DFT results

N_O near the a-Al₂O₃/a-InGaZnO₄ interface, a-InGaZnO₄ side of interface 1, d = 0.2 Å | hybrid DFT (HSE06) (remark: one site in one model; a metastable level; the glass itself may hold the carrier; includes a wider rearrangement of the stack; this method missed its lab check) | (+4/+3) charge transition level above the VBM of amorphous InGaZnO₄: 2.15 eV
interstitial H near the interface of Si3N4 on Si(001), 7.2 Å into the Si from interface 1, bonded to 2 Si at charge +1, bonded to 1 Si at charge -1 | hybrid DFT (HSE06) (remark: one site in one model; this method missed its lab check) | effective electron correlation energy, U_eff, of the defect in charge state 0: -0.27 eV
2×1-reconstructed Si(001), otherwise H-terminated, reaction SiH2Cl2(g) → SiHCl2* + H* (dissociative adsorption) at the two atoms of one dimer (bare Si and bare Si), slab model with a 2.36 nm² lateral cell | r2SCAN+rVV10 | d(Si-Si) of the new bond, product: 2.33 angstrom | d_H-Si (new bond, final state): 1.49 angstrom
SiH4 adsorbed on Mo(110) precovered with 2.9 (CH3)3CN per nm², 1.75 nm² cell | RPBE//rev-vdW-DF2 (remark: the same calculation in rev-vdW-DF2 missed its lab check on clean surfaces; it may split as it lands; an adsorbed state may be short-lived; the clean surface's cell may differ in width) | shift in adsorption energy vs. the clean surface (positive if weaker): 0.67 eV
niobium (Im3̄m, #229), Nb-site Ta impurity at the edge dislocation (b = 1/2⟨111⟩), Burgers vector b = 1/2⟨111⟩, ξ = ⟨112⟩, glide on (110), linear defect density of 1 per 8.0 Å | RPBE on PBEsol geometries (remark: the same calculation in r2SCAN missed its lab check in other metals; only the best place tried, as it's hardly bound or is repelled) | segregation energy to the dislocation, sign chosen so that positive means attraction: -0.01 eV
an extra Mo atom in organosilicate glass (SiCOH) with one methyl group to three Si, charge +2, Fermi level at mid-gap, mean over cells' lowest sites | HSE06 on r2SCAN geometries (remark: not checked against measurements; the glass is a bond-switching model) | formation energy with μ_Mo set to the energy of an isolated Mo atom: -0.35 eV
a single Rh adatom on W(211) | transition-state theory on RPBE with PBEsol's prefactor (remark: the same calculation in r2SCAN+rVV10 missed its lab check on barriers) | single-path hopping rate in the most favourable direction at 25 °C: 33000 s⁻¹ | single-path hopping rate in the most favourable direction at 100 °C: 1.2e+06 s⁻¹ | single-path hopping rate in the most favourable direction at 250 °C: 7.3e+07 s⁻¹ | single-path hopping rate in the most favourable direction at 400 °C: 7.1e+08 s⁻¹
calcium-doped tetragonal HfO₂ (space group P42/nmc) with Ca on 6.25% of its cation sites and compensating vacancies on 3.12% of its O sites, in-plane lattice fixed to the polar phase's (001) plane at 0% biaxial strain, most stable orientation of this phase, one Hf₃₀Ca₂O₆₂ special quasirandom structure | HSE06 on r2SCAN+rVV10 geometries (remark: not checked against measurements; the tetragonal cell is distorted, and is tetragonal only on average) | calculated band gap E_g (counting any defect levels): 5.79 eV
clean α-Al₂O₃(0001), C atom (bonded to 3 H and N; one of 4 alike) of intact adsorbed SiMe2(NMe2)2, at a coverage of 0.73/nm² | PBEsol ΔSCF on r2SCAN+rVV10 geometries (remark: not checked against measurements; at best metastable, as a reacted form is lower) | C 1s BE shift referenced to C attached to 3 H and one N in BDMADMS vapor: 0.37 eV
intermediate structure of antiparallel bilayer PtSe₂ halfway between its AbC-AcB and AbC-BaC states, at 8 GPa vertical pressure, sites listed from the bottom up, capitals for anions | r2SCAN+rVV10 (remark: not checked against measurements) | energy (enthalpy) with respect to AbC AcB stacking: 89.49 meV per unit cell | vdW gap d_vdW (atomic plane to atomic plane): 2.489 angstrom
rhodium (Fm3̄m, #225), non-close-packed step running along [112̄] on the (111) surface, unreconstructed, monatomic step, from vicinal (354), terrace width 10.7 Å | r2SCAN+rVV10 on rescaled PBEsol geometries (remark: this method missed its lab check; run without spin, though a magnetic state lies lower) | energy to form one repeat length of step edge: 1057 meV | ledge energy per unit length: 227.4 meV/Å
wurtzite aluminum nitride (P6₃mc, #186), vacancy–B defect pair (V_Al–B_Al), lowest-energy configuration for each charge state | DD-r2SCAN (remark: not checked against measurements) | ΔV_rel (q = -3, E_F = E_V): -3.0 Å³ | defect relaxation volume in charge state -3 at E_F = E_CBM: -24.0 Å³ | slope of defect formation energy vs. (001) biaxial tensile strain, charge state -3, Fermi level at VBM: -360 meV/% | strain derivative of the defect formation energy for uniaxial stress along [100] (tensile strain positive), charge state -3, E_F at the VBM, minimum over defect orientations: -169 meV/% | maximum strain derivative of the defect formation energy over orientations, uniaxial tension along [100], charge state -3, Fermi level at the VBM: -100 meV/%
Σ19 CSL symmetric tilt boundary on (116) with misorientation axis [11̄0] in body-centred cubic Ta | RPBE (remark: the same calculation in r2SCAN missed its lab check) | excess energy of the grain boundary per unit area: 1.345 J/m2
platinum (Fm3̄m, #225), suspended 1.25 nm diameter [111]-oriented nanowire, 55 atoms per period | RPBE on rescaled PBEsol geometries | DOS at E_F: 2.07 states/(eV atom)
reaction Ru(chd)(CO)2* → Ru(chd)(CO)* + CO* on Al-terminated RuAl(100), chd: 1,3-cyclohexadiene | harmonic transition-state theory on optB88-vdW//rev-vdW-DF2 (remark: the same calculation in rev-vdW-DF2 missed its lab check on barriers) | log₁₀ of the forward rate constant k_f (s⁻¹) at 200 °C: -2.6 | log₁₀ of the forward rate constant k_f (s⁻¹) at 300 °C: 0.0 | log₁₀ of the forward rate constant k_f (s⁻¹) at 400 °C: 1.9 | common logarithm of the rate constant of the back reaction in s⁻¹ per site, at 300 °C and unit coverages: 3.6
fluorinated monoclinic HfO₂(1̄11) surface (18.3 F/nm²), surface Hf atom (bonded to 3 O and 5 F, and to N of the adsorbate; 1.6 Å below the adsorbate-free surface's top heavy atom) beside intact adsorbed Hf(NMe2)4, at a coverage of 0.76/nm² | PBEsol ΔSCF on r2SCAN+rVV10 geometries (remark: its lab check passed, but had no case like this; the surface is metastable, as it has a lower form; its calibration, in a metal, may not carry over; a bond of the surface opens; less sure for a transition metal in a compound) | Hf 4f7/2 BE (vs. E_vac of the adsorbate-free surface, one-point calibration to experiment): 24.54 eV